* Pt3Ge(211) surface (space group I4/mcm): r2SCAN work function 5.20 eV
* Sn3Pr5(11-22) surface (space group P63/mcm): r2SCAN work function 3.21 eV
* Ru5Zr2Si3(150) surface (space group Cmc21): r2SCAN work function 4.18 eV
* Fe2Co2Ge (space group R-3m), (11-20) surface: r2SCAN work function 4.72 eV
* rock salt tantalum nitride(100) surface: r2SCAN work function 2.85 eV [experiment: TaN (phase not stated): work function = 4.3 eV (film, approximate, gate metal)]
* In7Sr2(0001) surface (space group P-3m1): r2SCAN work function 3.21 eV
* germanium ditelluride(01-12) surface (space group P-3m1): r²SCAN+rVV10 work function 5.18 eV
* 3R-Ni7La2(0001) surface: r2SCAN work function 2.73 eV
* CuTbSi2(170) surface (space group Cmcm): r2SCAN work function 4.21 eV
* Li6AgCd2 (space group R-3m), (11-20) surface: r2SCAN work function 2.91 eV
* Ti3Al (space group P63/mmc), (30-31) surface: r2SCAN work function 3.88 eV
* HgIrGd2(212) surface (space group P4/mmm): r²SCAN+rVV10 work function 3.23 eV